{"compound": "VTi2H6", "space_group": "I4/mmm", "method": "DFT (PBE)", "formation energy per atom [eV/atom]": -0.40}
{"compound": "Os3MoTa4", "space_group": "Im-3m", "method": "DFT (PBE)", "formation energy per atom [eV/atom]": -0.31}
{"compound": "Ta2HfCaN5", "space_group": "Cmcm", "system": "NM calculation", "method": "DFT (PBE)", "formation energy per atom [eV/atom]": -1.31}
{"compound": "KCa9", "space_group": "P4/mmm", "method": "r2SCAN meta-GGA", "formation energy per atom [eV/atom]": 0.04}
{"compound": "Bi2CdBaLi2", "space_group": "Amm2", "method": "r2SCAN meta-GGA", "formation energy per atom [eV/atom]": -0.69}
{"compound": "bcc chromium metal", "system": "NM calculation", "method": "r2SCAN meta-GGA", "formation energy per atom [eV/atom]": 0.26}
{"compound": "Be2Co4Ti4Si5", "space_group": "I4/mmm", "method": "r2SCAN meta-GGA", "formation energy per atom [eV/atom]": -0.65}
{"compound": "Rh6CrV", "space_group": "Fm-3m", "method": "r2SCAN meta-GGA", "formation energy per atom [eV/atom]": -0.28}
{"compound": "Y2C6Te3", "space_group": "P-3m1", "method": "r2SCAN+rVV10", "formation energy per atom [eV/atom]": -0.72}
{"compound": "HfSrAs2", "space_group": "R-3m", "method": "r2SCAN meta-GGA", "formation energy per atom [eV/atom]": -1.33}
{"compound": "CaNa2Se2", "space_group": "Ima2", "method": "r2SCAN+rVV10", "formation energy per atom [eV/atom]": -1.56}
{"compound": "H3OCoF3", "space_group": "R3c", "method": "r2SCAN meta-GGA", "formation energy per atom [eV/atom]": -1.65}
{"compound": "lanthanum metaborate", "space_group": "C2", "method": "r2SCAN meta-GGA", "formation energy per atom [eV/atom]": -2.93}
{"compound": "TiMnI5", "space_group": "P-1", "method": "r2SCAN+U+rVV10", "formation energy per atom [eV/atom]": -0.89}
{"compound": "Os2PdO6", "space_group": "P4_2/mnm", "method": "DFT (PBEsol)", "formation energy per atom [eV/atom]": -0.92}
{"compound": "BaRb2S2", "space_group": "P-3m1", "method": "r2SCAN meta-GGA", "formation energy per atom [eV/atom]": -1.62}